Calculated properties

ΔSCF with r²SCAN run on substitutional carbon complex occupying B(0,0), B(1,1), B(2,1), N(0,0), N(1,0) and N(2,0) in hexagonal boron nitride strained by (+2, 0)% finished: E(triplet) − E(ground state) = 2.13 eV